According to r2SCAN meta-GGA, CrH2 (Pnma) has a maximum atomic magnetic moment μ_max of 2.51 μB, a saturation magnetic polarisation Js of 0.00 T, a magnitude of the spin polarisation P at the Fermi energy of 0.0 % and an energetic preference for ferromagnetism over the lowest-lying alternative ordering of -454 meV per magnetic atom. At the DFT (PBE) level, Bi2BrCl5 (P1, No. 1) shows an average volume per atom of 41.5 A^3/atom. At the r2SCAN+U level, LiNi2MnO4 (I4/mcm, No. 140) shows a net magnetization of 0.50 μB/atom. According to r2SCAN meta-GGA, TaNi (Pm-3m, No. 221) has a net magnetization of 0.40 μB/atom. At the DFT (PBEsol) level, VRuP (Pmmn, No. 59) (remark: the magnetic order is undecided) shows a maximum atomic magnetic moment μ_max of 0.60 μB, a saturation magnetic polarisation Js of 0.00 T, a magnitude of the spin polarisation P at the Fermi energy of 0.0 % and an energetic preference for ferromagnetism over the lowest-lying alternative ordering of -2 meV per magnetic atom. At the r2SCAN+rVV10 level, Co2Mn2O5(OH)3 (Pm, No. 6) shows an E_f of -1.54 eV atom⁻¹. According to r2SCAN meta-GGA, Sr3BiI3 (R-3c, No. 167) has a theoretical density of 4.90 g/cm3, a formation energy with respect to competing phases of 8 meV per atom and a cohesive energy of 3.28 eV atom⁻¹. At the r2SCAN meta-GGA level, SrEuNb2O6 (Cmmm, No. 65) shows a theoretical Eg of 0.00 eV.